GeSiO4 (P21/c); MACE-MPA-0 (machine-learned potential); mean atomic volume: 8.9 A^3/atom
AlSc2N3 (P-3m1), Sc_Al⁰, 24-atom host supercell; HSE06; calculated widest gap in the density of states around EF: 1.169 eV; calculated energy gap between occupied and unoccupied states: 1.169 eV
Zr2HfN3 (P-3m1); LDA; electronic DOS in a window of about ±0.2 eV centered on the Fermi energy: 0.315 states/eV per atom
W3S5Se (Cm), sheet, 2 layers; PBE+D3(BJ) (remark: doubtful); electron affinity: 3.58 eV
NiCoSi2 (P2_1); PBEsol; minimum distance between any two atoms: 2.308 angstrom
boric oxide (R-3c), two-dimensional (2D) nanosheet, 4L; HSE06@PBE; calculated bandgap energy: 6.84 eV [experiment: bulk B2O3 (α, hexagonal, P3121): band gap 9.0 eV]
(010)-oriented Zn3Mg3SSe5 surface (Cm), 18.5 Å thick; PBEsol+D3(BJ); ionization potential: 5.98 eV
Ni3Ge2 (P-6m2); PBEsol; electronic DOS in a window of about ±0.2 eV centered on the Fermi energy: 0.469 states/eV per atom; G_Hill: 63.38 GPa; Hill-averaged Young's modulus: 170.2 GPa; C11: 283.1 GPa; C12: 166.8 GPa; C13: 96.31 GPa
Al5Ag (P2/m); PBEsol; electronic DOS in a window of about ±0.2 eV centered on the Fermi energy: 0.362 states/eV per atom
MgCdZn2O4 (Cm); HSE06@PBE; calculated bandgap energy: 2.46 eV
Pt (Fm-3m), (001) surface, 9.8 Å film; PBE; electronic DOS in a window of about ±0.2 eV centered on the Fermi energy: 1.744 states/eV per atom
hcp Re (P63/mmc), (11-20) surface, 6.9 Å film; PET-OMAD-S (machine-learned potential); surface energy per unit area: 3.51 J/m²
(11-20)-oriented indium mononitride surface, 7.1 Å thick; PBE (remark: doubtful: it includes the strain energy of another functional's geometry); surface energy per unit area: 1.29 J/m²
1T-hafnium(IV) sulfide, two-dimensional (2D) nanosheet, 3L; PBE+D3(BJ); calculated Eg (direct): 1.912 eV
SiGe (P3m1), neutral Ge vacancy (site 1 of 4), 32-atom cell, Ge-rich; MACE-MPA-0 (machine-learned potential); ΔEf: 2.72 eV
(100)-oriented yttrium monoaluminate surface (Pnma), 10.7 Å thick; LDA; electron affinity: 3.03 eV